Calculated properties

BEEF-vdW predicts that phosphorus incorporated on the antimony sublattice (6-fold site) in a sheet of Bi2 S3 Sb2 Se3 (1 in 12) (remark: doubtful) has an electron affinity χ of 4.65 eV.
DFT-LDA gives the (110) face of tetragonal Al2 Fe1 Sc1 (P4/mmm) (8.3 Å film) (remark: doubtful: it includes the strain energy of another functional's geometry) a surface energy per unit area of 1.84 J/m^2.
r2SCAN meta-GGA gives a neutral lanthanum vacancy defect in cubic In2 La6 N1 O1 (Fm-3m) (40-atom cell, from the pure elements) (remark: doubtful) an E_form of 2.07 eV.
mBEEF gives Pb substituting for Au in SrAuP (P63/mmc) (1 in 8) (remark: doubtful: it includes the strain energy of another functional's geometry) a substitution energy of 2.41 eV.
r2SCAN meta-GGA predicts that cubic Al1 Ga1 La1 Y1 (F-43m) has a N(E) within ~0.4 eV of EF of 0.426 states/eV per atom.
r2SCANh gives bismuth incorporated on the arsenic sublattice in tetragonal As2 Cd1 (I4_122) (25% Bi) a calculated largest Eg near the Fermi energy of 0.719 eV and a calculated gap between the highest occupied and lowest unoccupied levels of 0.719 eV. Experiment gives undoped As2 Cd1 (I4122) a band gap of 1.0 eV (298 K).
r2SCAN meta-GGA predicts that the (001) face of tetragonal C5 Ta1 Ti4 (I4/m) (8.7 Å film) has a vacuum work function of 4.12 eV.
PET-OMat-S (machine-learned potential) gives indium incorporated on the gallium sublattice (site 1 of 2) in trigonal Al1 Ga2 N3 (P31m) (1 in 12) a substitution energy of 1.60 eV.
HSE06 hybrid DFT predicts that the (101) face of tetragonal Mo4 Ta5 V1 (P4/mmm) (9.4 Å film) has a vacuum work function of 3.76 eV.
DFT (PBEsol) gives Li substituting for Ru in B20 RuGe (P213) (1 in 16) a substitution energy of -0.38 eV.
TM predicts that neutral antisite indium on the aluminum sublattice (site 3 of 3) in orthorhombic Al3 Ga1 In1 Sb5 (Imm2) (50-atom cell) has a calculated largest Eg near the Fermi energy of 0.761 eV and a calculated gap between the highest occupied and lowest unoccupied levels of 0.761 eV.
r2SCAN meta-GGA gives aluminum incorporated on the copper sublattice in L12-ordered Au3Cu (1 in 8) a unit-cell edge length a of 4.017 Å, an average distance from the dopant site to its 12 nearest neighbors of 2.844 Å and a ΔV_atom/V_atom of 0.418 %.
DFT (PBEsol) gives the (11-20) face of trigonal Cd1 Hg1 Te3 Zn1 (P3m1) (9.0 Å film) a valence band maximum below the vacuum level of 5.14 eV.
TASK gives SnGe5Se3Te2S (Cm) a calculated bandgap energy of 0.45 eV.
PET-OMat-S (machine-learned potential) gives the (100) face of tetragonal ZrAl3 (6.0 Å film) a surface energy per unit area of 1.60 J/m^2.
HSE06 hybrid DFT gives Fe5C2 (C2/c) a net magnetic moment μ of 1.71 μB/atom.
HSE03 predicts that zirconium incorporated on the tungsten sublattice (next to 6 Si, 2 Ti and 4 W) in orthorhombic Si8 Ti3 V3 W2 (Pmm2) (1 in 4) has a N(E) within ~0.4 eV of EF of 0.397 states/eV per atom.
DFT-LDA gives orthorhombic Br2 Ca1 Cl1 In1 (Cmcm) an orientationally averaged effective hole mass (harmonic average) of 1.357 m_e.
r2SCAN meta-GGA predicts that copper incorporated on the iron sublattice in tetragonal Fe1 Ge1 K2 Te4 (I-42m) (1 in 4) has a unit-cell edge length a of 8.602 Å, a c lattice constant of 7.013 Å, an average distance from the dopant site to its 4 nearest neighbors of 2.679 Å and a ΔV_atom/V_atom of -1.399 %.
r2SCAN meta-GGA predicts that tantalum incorporated on the vanadium sublattice in trigonal Hf2 N3 V1 (P-3m1) (1 in 4) (remark: doubtful) has a N(E) within ~0.4 eV of EF of 0.436 states/eV per atom.
DFT (PBEsol) gives the (100) surface of BaIr2GaSn (P4/nmm) (6.6 Å film) a calculated bandgap energy of 0.00 eV.
PET-OMAD-S (machine-learned potential) predicts that gallium incorporated on the boron sublattice (site 2 of 3) in triclinic B3 K1 S5 (P1) (1 in 12) has a substitution energy of -0.08 eV.
HSE06 hybrid DFT gives the (100) surface of BaMnPF (P4/nmm) (3.9 Å film) a vacuum work function of 2.71 eV.
DFT-LDA gives orthorhombic Mn1 Pt5 (Cmmm) a net magnetic moment μ of 0.72 μB/atom.